Task: estimate the DFT (r2SCAN) result for MgInGe (P-62m, #189).
Answer: interband ε2 (0.5 eV) 59, interband ε2 (0.75 eV) 48, interband ε2 (1 eV) 36, interband ε2 (1.25 eV) 36, interband ε2 (1.5 eV) 46 and interband ε2 (2 eV) 44